Simulation summary

HSE run on wurtzite GaN (space group P63mc), Li on Ga's site next to Si on Ga's site, in its lowest form at each charge (remark: not checked against measurements) finished: acceptor level (-1/0) above E_v = 0.83 eV, pressure derivative of the (0/-1) level position above the valence-band maximum = -10 meV/GPa, pressure coefficient of E_C − ε(0/-1) = 48 meV/GPa
r2SCAN on HSE06 geometries run on monoclinic HfO2, Os incorporated on the Hf sublattice (OsHf), charge 0, spin 1, about C1 symmetry, nucleus: Hf with 7 O at 2.04 to 2.22 Å, 3.17 Å from the atom with the most spin (remark: hardly checked against measurements for such a metal; the isotropic part lacks core polarization) finished: isotropic component of the ¹⁷⁷Hf hyperfine tensor = 11.7 MHz, ¹⁷⁷Hf anisotropic hyperfine parameter b (A∥ = a + 2b) = 0.47 MHz
rev-vdW-DF2//r2SCAN+rVV10 run on initially clean Pd(111) after adsorption of 11.4 Br atoms per nm², removal of one surface atom as PdBr2(g), 0.79 nm² slab cell (remark: not checked against measurements; a rebuilt layer, which a real surface needn't reach; an upper bound; its electronic state is in doubt; r2SCAN+rVV10's magnetism here may be an artefact) finished: removal energy at the easiest site found, with any ligands taken from the surface = 2.60 eV
PBEsol on rescaled r2SCAN geometries run on CoSi (cobalt silicide) (space group #198), substrate-free layer, 0.62 nm thick, parallel to the (110) plane, Si-terminated 12-layer film, both faces cut 0.58 Å above the next Co/Si layer, one-sided ordered F adsorption of 3.7 atoms/nm² on top, at 300 K, conduction along [001] (remark: not checked against measurements; functionals differ widely on its moments) finished: width-normalized ballistic conductance = 2.72 G₀/nm, ballistic conductance per unit area = 0.339 ×10¹⁵ S/m², specific ballistic conductance (G/A) divided by its bulk value = 4.49, relative conductivity σ/σ_bulk (constant-τ approximation, same τ for both) = 4.14, relative contribution of the majority spin channel to the total ballistic conductance = 58 %, ballistic conductance normalized to the clean-film value in the same crystallographic direction = 0.706
RPBE//rev-vdW-DF2 run on reaction Hf(CH3O)(MeCp)2(CH3)* → Hf(cyclo[C(CH2)CHCHCHCH])(CH3O)(MeCp)(CH3)* + H* on Si-terminated HfSi(210) (axes b < c < a) (remark: this method puts whole depositions too far uphill; an adsorbate's ring lies on the surface, and has nearly left its metal) finished: energy change of the surface reaction, each species adsorbed on its own = 0.48 eV
RPBE//r2SCAN+rVV10 run on unpassivated Co(0001) surface, reaction F* + H* → HF (ligand's removal by adsorbed hydrogen; following HF → F* + H*), in-plane supercell area 0.84 nm² (remark: not checked against measurements) finished: reaction energy to the separated products = 0.43 eV, ΔE_r to the adsorbed product state, prior to desorption = 0.52 eV, energy required to desorb the gaseous product = -0.09 eV
ωB97M-V/SMD//B3LYP-D4 run on the aqueous oxidation of the Si-Ge bond of SiH2(OH)-GeH3 (a cluster model of SiGe) by peracetic acid with HF, 3 further explicit waters, etchant at 1 mol/L, its parts already together, multistep oxidation (remark: this method missed its lab check) finished: ΔG of the reactant complex vs. separated reactants (25 °C) = 24.1 kJ/mol, ΔG_TS1 vs. isolated reactants (Si–F bond making plus 5 H transfers, T = 25 °C) = 66.1 kJ/mol, ΔG of the first intermediate (adduct) vs. separated reactants at 25 °C = 6.8 kJ/mol, free energy of the Si–O bond-forming/H-transfer transition state TS2 at 25 °C relative to the reactants at infinite separation = 69.4 kJ/mol, free energy of intermediate 2 (an adduct) with respect to the isolated reactants at 25 °C = 65.6 kJ/mol, Gibbs energy of the third transition state relative to the separated reactants (Ge-O forms, Si-Ge breaks and O-O breaks, 25 °C) = 81.3 kJ/mol
B3LYP-D4/C-PCM run on intermediate in the aqueous cleavage of the Si-O bond of Si(OH)2-O in the ring Si(OH)2O(SiH2O)2 (a cluster model of strained SiO2) by HF2⁻ with NH4⁺, 3 further explicit waters, etchant at 1 mol/L, its parts already together, associative path; at this point: adduct finished: Si–O_LG distance (LG: leaving group) = 1.669 angstrom, Si–F distance to the incoming group = 1.777 angstrom, angle between the newly formed bond and the leaving-group bond = 88 °
LAK on r2SCAN geometries run on amorphous InGaZnO_x (In/Ga/Zn molar ratio 1/2/1), Ga atom (bonded to 4 O; 3.21 Å from the defect) at an O vacancy holding one H (charge -1; as H on metal; the missing O was bonded to 1 In, 1 Ga and 1 Zn; nearest metals Ga at 1.6 Å, Zn at 1.7 Å, In at 2.5 Å, Zn at 3.2 Å and Ga at 3.2 Å) (remark: such values missed their lab check; a learned potential made the glass; metals trap two of the electrons, and in HSE06 such forms are almost never as stable as charge +1) finished: C_Q (e²qQ/h) of ⁷¹Ga = 8.8 MHz
GGA-PBEsol run on Al (space group #225), random substitution of aluminum by tin, concentration of 25.0 per 100 host sites (remark: the lattice partly rebuilt itself on relaxing; a cell changed shape, which a film might not allow) finished: DOS at E_F = 0.44 states/(eV atom)
r2SCAN+rVV10 run on wurtzite AlN with Hf on 6.25% of the cation sites and compensating vacancies on 2.08% of the cation sites, (0001) film at +2% biaxial strain, one quasi-random Al44Hf3N48 cell, uniform polarization reversal through the layered hexagonal structure (remark: this method missed its lab check; real films switch at far lower fields) finished: E_c (intrinsic, max. path slope, forward) = 21.4 MV/cm, intrinsic coercive field for backward switching, from the steepest slope of the energy path = 21.6 MV/cm
PBE0-D3(BJ)//ωB97X-D3(BJ) run on gas-phase Ta(N(CH3)2)5 + CH3 -> Ta(CH3NCH2)(N(CH3)2)4 + CH4 (remark: the same calculation in ωB97M-V missed its lab check on transition metals' reaction enthalpies) finished: 298 K reaction enthalpy = -76.7 kJ/mol
HSE run on cassiterite (SnO2), Sn vacancy (VSn), μ_tot(q = -1) = 1 μB, μ_tot(q = -2) = 2 μB, q = -1 in a metastable atomic configuration (remark: may be a broken-symmetry spin state; one charge is never the lowest (negative U); such values missed their lab check) finished: ΔE_rel at q = -1, initial geometry q = -2 = 0.91 eV, S_HR in charge state -1, from the geometry of charge state -2 = 25, effective harmonic phonon energy of the q = -1 potential energy curve in the -1/-2 configuration coordinate diagram = 29 meV, ΔE_rel at q = -2, initial geometry q = -1 = 1.23 eV, S_HR in charge state -2, from the geometry of charge state -1 = 31, effective harmonic phonon energy of the q = -2 potential energy curve in the -1/-2 configuration coordinate diagram = 35 meV
r2SCAN+rVV10 run on bare Mo(110), band of the antisymmetric N-H stretch of NH2 bonded to two Mo (one mode per cell) at the reacting site after the step NH3 → NH2* + H* (NH3 dissociates at a bond to H), 1.1 nm² cell (remark: not checked against measurements; the product may have lower forms) finished: out-of-plane IR intensity per cell = 0.1 km/mol
PBE0-D3(BJ)//ωB97X-D3(BJ) run on product complex for the gas-phase ligand-exchange reaction ReCl5 + Zn(C2H5)2 → Re(C2H5)Cl4 + Zn(C2H5)Cl, multiplicity = 3 (remark: not checked against measurements; strong spin-orbit coupling is left out) finished: enthalpy at 298 K with respect to the infinitely separated reactants = -189.2 kJ/mol
optB88-vdW on rev-vdW-DF2 geometries run on clean Ir(111) single-crystal surface, ordered monolayer of the sulfonic acid C6H6O3S (R-SO3H → RSO3* + ½ H2, R = phenyl), molecules packed at 5.24 per nm², 2 to a cell (remark: this kind of calculation missed its lab check; such changes were mostly too negative; noisy by about 0.05 eV) finished: Φ_coated − Φ_uncoated = -3.48 eV
r2SCAN on r2SCAN+rVV10 geometries run on bare θ-TaN(0001), ending in Ta, surface Ta atom (bonded to 3 N, and to Cl and Mo of the adsorbate; 0.1 Å above the adsorbate-free surface's top heavy atom) beside reacted MoCl5 (split into Cl2Mo (on Ta) and 3 × Cl (on Ta)), surface concentration Γ = 1.12 nm⁻² (remark: the surface is metastable, as it has a lower form; other products may be lower) finished: Ta Bader charge (ground state) = 1.08 e, Bader charge on Ta in the core-hole state, including the charge of the hole = 0.43 e
PBEsol with a finer k-mesh on r2SCAN+rVV10 geometries run on ferroelectric o-phase (Pca21) Hf0.5Zr0.5O2 (001) layer between two grounded Mo (110) contacts, 8 cation planes thick, ordered alloy, bcc Mo strained to the oxide's in-plane lattice, abrupt single-domain model, P relative to fluorite (cubic), top Mo electrode with its interface plane replaced by Nb, P away from the top interface (remark: the same calculation in HSE06 missed its lab check) finished: n-type Schottky barrier with polarisation pointing away from the interface = 0.84 eV, electron injection barrier at the electrode to which the polarization points = 1.40 eV, p-type Schottky barrier with polarisation pointing away from the interface = 3.20 eV, hole barrier height for polarization directed toward the interface = 2.64 eV
r2SCAN on r2SCAN+rVV10 geometries run on amorphous Al3O3N, reaction Al-O + H2 → Al-H + H-O of one molecule with one Al-O bond, at one 1.79 Å bond picked as typical, with the attacked Al bonded to 2 O and 2 N, and the leaving O to 3 Al at angles of 119° and 139° to the bond (remark: barely checked against measurements; a learned potential made the glass; other bonds change too; probably about 0.2 eV too low, to judge by coupled cluster on molecules; the search is unsure in glasses with a metal; the attacked bond doesn't fully break) finished: TS energy (relative to the isolated molecule and bare glass) = 2.84 eV
HSE run on Si2N2O (space group #36), Sb incorporated on the Si sublattice (SbSi), M_tot = 1 μ_B at q = 0, M_tot = 0 μ_B at q = -1 (remark: such values missed their lab check) finished: ΔE_rel at q = 0, initial geometry q = -1 = 1.25 eV, S_HR in charge state 0, from the geometry of charge state -1 = 39, effective harmonic phonon energy of the q = 0 potential energy curve in the 0/-1 configuration coordinate diagram = 27 meV, ΔE_rel at q = -1, initial geometry q = 0 = 1.36 eV, S_HR in charge state -1, from the geometry of charge state 0 = 37, effective harmonic phonon energy of the q = -1 potential energy curve in the 0/-1 configuration coordinate diagram = 32 meV
RPBE run on diffusion of the interstitial H along the Σ3 (112)[1-10] symmetric tilt grain boundary in L12 Al3Sc (remark: not checked against measurements) finished: segregation energy of the defect from the Al3Sc lattice interior (negative = trapped at the boundary) = -0.68 eV
r2SCAN on HSE06 geometries run on 4H-SiC, Sc-Sc pair (ScSi–ScSi), 4H polytype, charge -1, spin 1/2, on the quasi-cubic site of Si and the quasi-cubic site of Si, about C1 symmetry, nucleus: C with 4 Si at 1.89 to 1.92 Å, 3.04 Å from the atom with the most spin (remark: in a test radical the isotropic part was over 25% off the all-electron value) finished: ¹³C Fermi contact term a = 7.76 MHz, b(¹³C) (where A∥ = a + 2b) = 4.56 MHz
r²SCAN run on zinc at a Σ = 19 (331)[1-10] symmetrical tilt boundary in an fcc copper bicrystal, solute on the Cu site 0.9 Å away from the interface plane, boundary area of 1.11 nm² per solute atom (remark: this method missed its lab check) finished: impurity segregation energy with respect to the substitutional position in bulk Cu (negative = attractive) = -0.05 eV
rev-vdW-DF2 run on pristine m-ZrO2(-111), ordered monolayer of the carboxylic acid C7HF5O2 (R-COOH → RCOO* + H*, R = pentafluorophenyl, H* on a surface anion) (remark: this kind of calculation missed its lab check) finished: grafting density that minimizes the energy per molecule (candidates 2.25 and 3.38) = 2.25 molecules/nm²
r²SCAN run on ZB GaAs, Zn-vacancy pair (ZnGa–VAs), q = 0 (remark: such values missed their lab check; one k-point can split like atoms by about 0.3 eV) finished: average change in arsenic 3d binding energy from its perfect-crystal value for 3 atoms 3.0 Å from the defect center (initial-state approximation) = -0.24 eV, average change in arsenic 3d binding energy from its perfect-crystal value for 2 atoms 4.0 Å from the defect center (initial-state approximation) = 0.05 eV, average change in arsenic 3d binding energy from its perfect-crystal value for 2 atoms 4.2 Å from the defect center (initial-state approximation) = -0.07 eV, average change in arsenic 3d binding energy from its perfect-crystal value for 2 atoms 4.3 Å from the defect center (initial-state approximation) = 0.20 eV, average change in arsenic 3d binding energy from its perfect-crystal value for 2 atoms 5.2 Å from the defect center (initial-state approximation) = -0.06 eV
HSE06 on r2SCAN geometries run on In-Ga-O in the amorphous phase (In:Ga at. ratio 2:1), O atom (bonded to 3 In and 1 Ga at 2.03 to 2.18 Å), quenched structure 6, no defects (remark: such values missed their lab check; a learned potential made the glass) finished: NQCC C_Q for ¹⁷O = 3.32 MHz
GGA-PBEsol run on tetragonal (P42/nmc) Hf0.5Zr0.5O2:La,Cl with La at a cation-site fraction of 6.25% and Cl at an anion-site fraction of 3.12%, zero external stress, random alloy modelled by one Hf15Zr15La2O62Cl2 SQS (remark: not checked against measurements; the tetragonal cell is distorted, and is tetragonal only on average) finished: shortest axis of the pseudocubic unit cell = 5.136 angstrom, b_pc (a_pc ≤ b_pc ≤ c_pc) = 5.177 angstrom, largest of the three pseudocubic cell lengths = 5.235 angstrom
r2SCAN+rVV10 on rev-vdW-DF2 geometries run on clean Ti(0001) single-crystal surface, ordered monolayer of the amine C4H11N (R-NH2 → RNH2*, R = butyl), molecules packed at 3.85 per nm², 2 to a cell (remark: this kind of calculation missed its lab check; r2SCAN+rVV10's magnetism here may be an artefact; such changes were mostly too negative; without spin, though the layer may be magnetic) finished: Φ_coated − Φ_uncoated = -2.61 eV
BEEF-vdW on rescaled rev-vdW-DF2 geometries run on Ru(10-11) with one Ru atom 0.3 Å below the surface replaced by I, off-site relaxation of I (remark: the same calculation in rev-vdW-DF2 missed its lab check on pure metals) finished: substitutional formation energy E_f (μ_I from gaseous HI minus 1/2 H2, μ_Ru from bulk solid Ru) = -1.08 eV, energy of the impurity at this site relative to the same kind of site 4.4 Å deep (negative means more stable here) = -4.67 eV
HSE run on hafnon (HfSiO4), La-Ti pair (LaHf–TiHf), charge +1, spin 1, about C1 symmetry, nucleus: Hf with 8 O at 2.04 to 2.29 Å, 8.56 Å from the atom with the most spin (remark: the isotropic part lacks core polarization) finished: isotropic component of the ¹⁷⁷Hf hyperfine tensor = -9.01 MHz, ¹⁷⁷Hf anisotropic hyperfine parameter b (A∥ = a + 2b) = -0.30 MHz
harmonic transition-state theory on optB88-vdW//rev-vdW-DF2 run on the reaction SiI3OCH(CH2N(CH3)2)(CH3)* → SiI2OCH(CH2N(CH3)2)(CH3)* + I* on Ni/Si-terminated NiSi(010) (axes b < a < c) (remark: the same calculation in rev-vdW-DF2 missed its lab check on barriers; the surface itself rearranges; it probably has a faster way to split) finished: log10(k_1/s⁻¹), forward step, T = 200 °C = 11.3, log10(k_1/s⁻¹), forward step, T = 300 °C = 11.5, log10(k_1/s⁻¹), forward step, T = 400 °C = 11.7, log10 of the reverse rate constant in s⁻¹ at 300 °C, per site at unit coverages = -3.0
LAK on r2SCAN geometries run on Ga-Zn-O in the amorphous phase (Ga:Zn at. ratio 1:1), Ga atom (neighbours O at 1.86, 1.86 and 1.89 Å; H at 1.69 Å; nearest metal Zn at 2.82 Å; 1.69 Å from the defect) at an O vacancy holding one H (charge 0; as H on metal; the missing O was bonded to 1 Ga and 2 Zn; nearest metals Ga at 1.7 Å, Zn at 2.0 Å, Zn at 2.1 Å, Ga at 2.9 Å and Zn at 3.3 Å) (remark: a learned potential made the glass; it may ionize in a larger cell; this form is never the stable one in HSE06) finished: s contribution to the local spin moment in the PAW sphere = 0.001 electrons, p contribution to the atom's net spin in its projector augmented-wave (PAW) sphere = 0.009 electrons, d contribution to the atomic spin moment inside the PAW sphere = 0.011 electrons